Simulation summary

According to DFT (PBEsol), layered hexagonal ZnO doped with 33.3 cat% Mg, held flat (+2% biaxial strain relative to the wurtzite phase's (0001) plane, one Zn32Mg16O48 SQS cell) (remark: not checked against measurements) has an energy referenced to the wurtzite film of 103.9 meV per formula unit. At the PBEsol on rescaled r2SCAN geometries level, a free-standing 1.9 nm thick (110) film of RuAl (Pm-3m) (9 atomic layers, with 7.9 N atoms/nm² adsorbed in an ordered layer on the top face, 300 K, current along [001]) (remark: not checked against measurements) shows a ballistic conductance normalised to width of 25.8 G₀/nm, an area-normalized ballistic conductance of 1.05 ×10¹⁵ S/m², an area-normalized ballistic conductance relative to bulk of 0.823 and a conductivity ratio σ/σ_bulk assuming equal, constant relaxation times of 0.550. At the HSE06 ΔSCF on r2SCAN+rVV10 geometries level, a C atom (in C12H33HfN4; bonded to 3 H and N; 2.3 Å above the adsorbate-free surface's top heavy atom; one of 2 alike) of reacted Hf(NEtMe)4 (turned into C12H33HfN4 (with H from the slab, on O)) on α-SiO2(0001) (quartz) with 9.7 geminal Si–OH groups per nm² (surface coverage 0.70 nm⁻²) (remark: not checked against measurements; other products may be lower) shows a change in C 1s binding energy from its value for C bonded to 3 H and one N in tetrakis(ethylmethylamido)hafnium(IV) vapour of 0.07 eV. According to r2SCAN on r2SCAN+rVV10 geometries, a surface F atom (bonded to Si, and to Al of the adsorbate; level with the adsorbate-free surface's top heavy atom) beside reacted AlCl3 (split into AlCl2F (with F from the slab, on F) and Cl (on Si)) on F/Si(100)-(2×1) (1 ML, one F per dimer atom) (surface coverage 0.85 nm⁻²) (remark: other products may be lower) has a Bader effective charge of fluorine in the ground state of -0.90 e and a Bader charge of F with the core hole (hole charge included) of -0.11 e. At the rev-vdW-DF2 level, the reaction MoHCp2* → MoH(Cp)* + (Cp)* on Mo/N-terminated β-Mo2N(001) (remark: this method missed its lab check; no saddle, as the path falls straight to the products) shows a barrier along the proposed path, relative to the adsorbed reactant of 0.00 eV. At the r2SCAN+rVV10 level, the reaction B-O + HF → B-F + H-O of one molecule with one B-O bond in BPSG (Si28B6P4O75 model, Si:B:P = 14:3:2) (lowest located in a site search for this bond type) (remark: barely checked against measurements; the glass is a bond-switching model; probably about 0.2 eV too low, to judge by coupled cluster on molecules; the molecule may have easier ways to react; the attacked bond doesn't fully break) shows a relative TS energy ΔE_TS (w.r.t. the gas-phase reactant and guest-free glass) of 0.51 eV. According to optB88-vdW//rev-vdW-DF2, the dissociation of adsorbed NHN into adsorbed N2 and H on the N/Ti-terminated TiN(100) surface (remark: the same calculation in rev-vdW-DF2 missed its lab check; the saddle is mainly another motion than the bond's breaking) has a reaction barrier measured from the adsorbed reactant of 0.61 eV. According to rev-vdW-DF2, c-C(CH2CH3)CH2CHCHCHCH/Mo(110) has a d_min(H–Mo), adsorbate H to surface Mo of 1.97 angstrom, a d_min(C–Mo), adsorbate C to surface Mo of 2.22 angstrom, a d_max(C-C) within the adsorbate of 1.53 angstrom and a longest C-H bond length in the adsorbate of 1.19 angstrom. At the r2SCAN+rVV10 level, Au single atom on pristine GaSe monolayer, free-standing (at its adsorption site) shows a net Bader charge of Au of -0.09 e, a local magnetic moment on the Au atom from Hirshfeld partitioning of 0.56 μ_B, a total spin magnetic moment of 1 μ_B and a minimum Au–Se distance of 2.84 angstrom. According to rev-vdW-DF2//r2SCAN+rVV10, hexafluoroacetylacetone (enol) adsorbed on bare InP(110) (adsorbed as the whole molecule, 0.68 per square nanometre) (remark: the same calculation in r2SCAN+rVV10 missed its lab check) has an adsorption energy (negative if bound) of -0.94 eV. At the HSE06 on r2SCAN geometries level, an O atom (bonded to 1 In, 1 Ga and 1 Zn; 2.70 Å from the defect) at interstitial H (charge -1; as H on metal; nearest metals Zn at 1.7 Å, In at 1.8 Å, Zn at 2.9 Å, Ga at 3.2 Å and In at 3.4 Å) in amorphous InGaZnO4 quenched at 270 K/ps (remark: such values missed their lab check; a learned potential made the glass; usually not the lowest form at this charge; includes a lasting rearrangement of the glass) shows an oxygen-17 quadrupolar coupling C_Q of 6.20 MHz. According to r2SCAN meta-GGA, a Ga atom (bonded to 4 O; 3.75 Å from the defect) at an O vacancy (charge +2; the missing O was bonded to 3 In and 1 Zn; nearest metals In at 2.2 Å, In at 2.2 Å, In at 2.4 Å, Zn at 2.9 Å and In at 3.6 Å) in amorphous In-Ga-Zn-O (In:Ga:Zn = 2:1:1) (remark: such values missed their lab check; a learned potential made the glass; includes a lasting rearrangement of the glass) has a quadrupole interaction constant C_Q of the ⁷¹Ga nucleus of -8.7 MHz and an electric-field-gradient (EFG) asymmetry η of 0.70. According to PBEsol on r2SCAN geometries, Ti substituting for W in amorphous W2C (site-averaged) (remark: not checked against measurements; a learned potential made the glass; sites were chosen for an easy hop of the host's atom) has a solute–vacancy binding energy for an adjacent W vacancy (positive = attraction) of -0.06 eV, an E_m (hop into adjacent W vacancy) of 0.54 eV and an activation energy of the vacancy hop relative to that of W itself (difference in barriers minus vacancy binding) of -0.33 eV. At the ωB97M-V//ωB97X-D3(BJ) level, the gas-phase dissociation Cu(hfac)(vtms) → Cu(hfac) + SiMe3(vinyl) (hfac: hexafluoroacetylacetonato, vtms: vinyltrimethylsilane) (remark: not checked against measurements) shows a 0 K bond dissociation energy of 1.76 eV. According to HSE06 on r2SCAN+rVV10 geometries, P21/c ZrO2 co-doped with 12.5% Gd and 6.25% Ti on the cation sublattice, charge-compensated by vacancies on 3.12% of O sites (zero pressure, one Zr26Gd4Ti2O62 SQS) (remark: not checked against measurements; the polar phase is strongly distorted) has a relative energy (polar Pca2_1 phase = 0) of -30.4 meV per formula unit. According to LAK on r2SCAN geometries, an O atom (bonded to 1 In and 2 Ga; 2.10 Å from the defect) at an O vacancy holding two H (charge +2; as one H on metal and a hydroxyl; the missing O was bonded to 3 In; nearest metals In at 2.1 Å, In at 2.5 Å, Zn at 2.8 Å, In at 2.9 Å and Zn at 3.4 Å) in amorphous In-Ga-Zn oxide (In:Ga:Zn = 4:2:3) (remark: such values missed their lab check; a learned potential made the glass) has an oxygen-17 quadrupolar coupling C_Q of 3.80 MHz. At the r2SCAN + Landauer transport level, the CsCl-type NiAl(110) / about 10 Å of melt-quenched W2N / CsCl-type NiAl(110) junction (best of 3 small samples by total energy, bottom/middle/top order, close-packed rows ∥ close-packed rows) (remark: this method missed its lab check on sharp joins of pure metals; a learned potential made the glass; the film has reacted with the leads) shows a Sharvin-corrected specific resistance of 2.94 fΩ m², a mean electron reflectivity of 75.2 % and an area-normalized Landauer conductance of 0.2559 ×10¹⁵ S/m². At the ωB97X-D3(BJ) level, gaseous SnCl4(NHMe2) (name: tetrachloro(dimethylamine)tin) shows a Hirshfeld charge on Sn of 0.52 e, a Hirshfeld q_min(Cl) of -0.22 e, a highest net charge on an individual chlorine atom from Hirshfeld population analysis of -0.19 e and a Hirshfeld charge on the dimethylamine ligand of 0.26 e. According to PBE0-D3(BJ) on r2SCAN+rVV10 geometries, one HF molecule in hydrogenated amorphous carbon (a-C:H) with 36% H (modelled as C96H54) (at one cell's lowest site, centred 2.6 Å from the nearest atom of the undisturbed glass, closest contact H to C 1.90 Å) (remark: not checked against measurements; the glass is a bond-switching model) has a gas insertion energy E_ins (w.r.t. the free gas, negative for binding) of -0.53 eV. At the LAK on r2SCAN geometries level, a Zn atom (neighbours O at 1.90, 1.92 and 1.94 Å; nearest metal Zn at 2.91 Å; 2.26 Å from the defect) at an O vacancy (charge +2; the missing O was bonded to 1 Ga and 3 Zn; nearest metals Zn at 2.3 Å, Zn at 2.4 Å, Ga at 2.7 Å, Zn at 2.7 Å and Zn at 3.2 Å) in non-crystalline Ga-Zn oxide of metal composition Ga:Zn = 1:5 (remark: such values missed their lab check; a learned potential made the glass) shows a ⁶⁷Zn quadrupole coupling constant (C_Q) of 51.2 MHz and an electric-field-gradient (EFG) asymmetry η of 0.34. According to r2SCAN meta-GGA, a complex of fluorine replacing oxygen and a tin vacancy defect in rutile tin dioxide (P42/mnm) (most stable geometry for each charge state) (remark: not checked against measurements) has a relaxation volume for q = -2, E_F at the VBM of 6.9 Å³ and a V_rel (q = -2, E_F = CBM) of -10.3 Å³. At the HSE06 (partly with r2SCAN force constants) + T-matrix and Boltzmann transport level, substitutional iridium in cubic diamond (carbon) (N_defect = 1e20 cm^-3, charge state +1, free-carrier scattering omitted) (remark: the same calculation in r2SCAN missed its lab check on dopants that give free carriers; from a small supercell, whose images affect the defect strongly) shows an average rate of phonon scattering by defects at 4 THz from bond-stiffness changes alone of 0.12 ns⁻¹, an average rate of phonon scattering by defects at 6 THz from bond-stiffness changes alone of 0.64 ns⁻¹, an average rate of phonon scattering by defects at 8 THz from bond-stiffness changes alone of 2.2 ns⁻¹, an average rate of phonon scattering by defects at 12 THz from bond-stiffness changes alone of 21 ns⁻¹, an average rate of phonon scattering by defects at 16 THz from bond-stiffness changes alone of 170 ns⁻¹ and an average rate of phonon scattering by defects at 24 THz from bond-stiffness changes alone of 98 ns⁻¹. At the r2SCAN meta-GGA level, an unsupported (110) film with a thickness of 0.64 nm, made of IrAl (Pm-3m) (slab of 3 atomic layers, ordered F adlayer (7.9 atoms/nm²) on the top surface, 300 K, transport along [1-10]) (remark: not checked against measurements) shows a ballistic conductance normalised to width of 3.82 G₀/nm, an area-normalized ballistic conductance of 0.466 ×10¹⁵ S/m², an area-normalized ballistic conductance relative to bulk of 1.52, a conductivity ratio σ/σ_bulk assuming equal, constant relaxation times of 0.981 and a ballistic conductance ratio G/G_clean (same crystallographic direction) of 0.550. At the transition-state theory on r2SCAN+rVV10 level, HfCl4 adsorbed on a full inhibitor layer of 1,3-dimethylimidazol-2-ylidene (bound by IMe → C5H7N2* + ½ H2; 3.4 per nm²) on bare Cu(111) (1.48 nm² cell, gas at 10 Pa) (remark: not checked against measurements; the adsorbed precursor has a lower state, perhaps behind a barrier; with estimated vibrations) shows a log10 θ_mol,eq (fractional, non-reactive) at 250 °C of -6.0. At the r2SCAN meta-GGA level, interstitial H in amorphous In-Ga-Zn oxide (In:Ga:Zn = 2:3:1) (mean over O sites bonded to 3 Ga) (remark: a learned potential made the glass; not checked against measurements) shows a relative site energy versus the average O site (q = +1) of 0.11 eV. According to r2SCAN meta-GGA, Si migration by the interstitial mechanism in wurtzite AlN (P63mc) (path: the lowest for long-range travel within one plane, charge 0) (remark: a rival form or path lies close; a doubtful electronic state; not checked against measurements) has an E_m(ΔV/V_0 = -1.5%, hydrostatic strain) of 0.629 eV, an E_m(ΔV/V_0 = +1.5%, hydrostatic strain) of 0.696 eV, a hopping barrier for (001) biaxial strain of -2% of 0.476 eV, a hopping barrier for (001) biaxial strain of +2% of 0.859 eV, a minimum hopping barrier among orientations at ε = -1% under uniaxial stress σ ∥ [100] of 0.596 eV and a minimum hopping barrier among orientations at ε = +1% under uniaxial stress σ ∥ [100] of 0.650 eV. According to r2SCAN-D4//PBE0-D3(BJ), the gas-phase reaction Ni(vtms)(CO)3 → Ni(vtms)(CO)2 + CO (vtms: vinyltrimethylsilane) (remark: this method missed its lab check) has a BDE at 298 K of 91.7 kJ mol⁻¹. According to LAK ΔSCF on r2SCAN geometries, a Ga atom (neighbours O at 1.87, 1.87, 1.98 and 2.12 Å; H at 1.73 Å; nearest metal Zn at 3.02 Å; 1.63 Å from the defect) at an O vacancy holding two H (charge +2; as one H on metal and a hydroxyl; the missing O was bonded to 3 Ga; nearest metals Ga at 1.6 Å, Ga at 2.0 Å, Ga at 2.3 Å, Zn at 3.1 Å and Ga at 3.2 Å) in non-crystalline Ga-Zn oxide of metal composition Ga:Zn = 2:1 (remark: not checked against measurements; a learned potential made the glass; without the cell's charged background, about 0.2 eV higher per unit of positive charge) has a Ga 2p chemical shift in binding energy, referenced to the average of all Ga sites in the defect-free film of 0.81 eV. At the DFT-LDA level, rutile TiO2 with 2 Al for Ti and 1 O vacancy in 16 formula units (lowest arrangement found, (101) film strained 50% of the way to the lattice of MoO2, space group P1, the ideal rutile cell's axes) (remark: the same calculation in PBEsol on the r2SCAN+rVV10 structure missed its lab check; the rutile cell can't hold a distortion that may lower it; for one orientation of the dopants) shows an aa component of the electronic dielectric tensor of 6.01, a high-frequency dielectric constant along b of 6.16 and an optical dielectric constant along the c axis of 7.61. At the ωB97X-D3(BJ) level, gaseous RhF (name: rhodium monofluoride) shows a Hirshfeld charge on Rh of 0.39 e, a Hirshfeld charge on F of -0.39 e, a net Hirshfeld spin population at the Rh site of 1.86 and a net Hirshfeld spin population at the F site of 0.14. At the r2SCAN meta-GGA level, indium replacing zirconium in monoclinic zirconia (P21/c) (total spin moment of 1 μB in the 0 charge state and 0 μB in the -1 charge state) (remark: the same atoms are lower as another defect; depends on the cell's size; such values missed their lab check) shows an effective phonon energy ħΩ in charge state 0, along the 0/-1 configuration coordinate of 29 meV, a Franck–Condon relaxation energy in charge state -1 after a vertical transition from charge state 0 of 0.31 eV, a Huang–Rhys factor S for relaxation in charge state -1 from the geometry of charge state 0 of 4.2, an effective phonon energy ħΩ in charge state -1, along the 0/-1 configuration coordinate of 36 meV and an emission linewidth at 0 K for electron capture by the 0 charge state of 0.37 eV. At the LAK on r2SCAN geometries level, Ge-site-doped SiGe (F-43m) with 2.2×10²⁰ Al atoms per cm³ (0.926% of that sublattice) (ordered alloy supercell, periodic charge-neutral doping, pristine r2SCAN lattice constants, SOC not included) (remark: not checked against measurements) shows a hole–dopant scattering potential (rms matrix element × cell volume) for states 0.38 Å⁻¹ apart and 0.14 eV from the band edge of 92 eV Å³.